DFT results

Q: What does GGA-PBEsol give for ordered Ta0.5Nb0.5Mo in Fm-3m, #225?
A: The volume is 16.3 Å³/atom.